{"formula": "MgHgTe₂", "sg": "P3m1", "case": "2 GPa", "xc": "r2SCAN", "V/N [Å^3/atom]": 33.1}
{"formula": "Sc₂SbS", "sg": "R3̄m", "xc": "SCAN", "calculated electronic band gap [eV]": 0.00}
{"formula": "Ti₅MoCo₄", "sg": "P4/mmm", "xc": "EAM (force field)", "c44 [GPa]": 86.41, "Poisson's ratio (Voigt–Reuss–Hill average)": 0.350, "aggregate compressional wave velocity VP [km s⁻¹]": 5.496, "polycrystalline shear wave velocity [km s⁻¹]": 2.642, "elastic Debye temperature θD [K]": 360.7}
{"formula": "Rb₂H₂Te", "sg": "C2/c", "case": "biaxial ε∥ = +0.8%, (100) plane", "xc": "HSE06", "calculated min. direct gap [eV]": 3.960}
{"formula": "fluorite-type PtSn₂", "sg": "Fm3̄m", "case": "biaxial ε∥ = -2.4%, (110) plane", "xc": "PBEsol", "mean density of states in a window of roughly ±0.2 eV centred on EF [states/eV per atom]": 0.346, "⟨vF⟩ [10⁵ m/s]": 8.441, "strain energy [meV/atom]": 10.28, "average in-plane stress (tensile positive) [GPa]": -3.060}
{"formula": "La₂Mn₂O₃S₂", "sg": "I4/mmm", "xc": "HSE06", "remark": "not the ground state", "formation energy from the elements [eV atom⁻¹]": -2.49}
{"formula": "LuScSi₂O₇", "sg": "C2", "xc": "AM05", "calculated min. direct gap [eV]": 4.828}
{"formula": "Mg₂PtZn", "sg": "P6₃/mmc", "xc": "PBEsol", "remark": "without LO-TO splitting", "maximum zone-center phonon frequency (no LO-TO splitting) [cm⁻¹]": 332}
{"formula": "Na₂Be₂PAs", "sg": "P6̄m2", "xc": "PET-OMat-S (machine-learned potential)", "formation energy from the elements [eV atom⁻¹]": -0.43}
{"formula": "PtSeTe", "sg": "P3̄m1", "case": "under uniaxial strain of -0.75% in the [11̄00] direction", "xc": "r2SCAN", "calculated electronic band gap [eV]": 0.00}
{"formula": "Li₆SbO₅I", "sg": "F4̄3m", "xc": "r2SCAN", "remark": "without LO-TO splitting", "maximum zone-center phonon frequency (no LO-TO splitting) [cm⁻¹]": 747}
{"formula": "BaAl₂Ge₂O₈", "sg": "P3̄", "xc": "PBEsol", "c33 [GPa]": 110.3, "c44 [GPa]": 25.00, "Poisson's ratio (Voigt–Reuss–Hill average)": 0.334, "aggregate compressional wave velocity VP [km s⁻¹]": 5.693, "polycrystalline shear wave velocity [km s⁻¹]": 2.845, "elastic Debye temperature θD [K]": 380.4}
{"formula": "Li₂Ba₂ZrSe₄S", "sg": "Cm", "xc": "PBEsol", "aggregate compressional wave velocity VP [km s⁻¹]": 3.774, "polycrystalline shear wave velocity [km s⁻¹]": 2.126, "elastic Debye temperature θD [K]": 241.1}
{"formula": "LiCuAl2SeTe3", "sg": "P1", "xc": "PBEsol", "K0 [GPa]": 45}
{"formula": "Cu2ZnIn2S5", "sg": "Cm", "xc": "SOGGA11-X", "calculated electronic band gap [eV]": 3.18}
{"formula": "BaSr₂ZnSi₂O₈", "sg": "P3̄m1", "case": "biaxial ε∥ = -0.75%, (112̄0) plane", "xc": "r2SCAN", "frequency of the lowest Γ-point optical mode (negative values denote imaginary frequencies) [cm⁻¹]": 44.95, "average ε∞": 3.278, "directionally averaged long-wavelength refractive index": 1.810}